We ran r²SCAN on TaP2 [C2/m] and found that its shortest P–P bond length is 2.19 Å and its shortest Ta–P bond length is 2.57 Å. We ran r²SCAN+rVV10 on Ba4HgI5 [Immm] and found that its average net Bader charge per Ba atom is 1.40 e, its average net Bader charge per Hg atom is -1.63 e and its average net Bader charge per I atom is -0.79 e.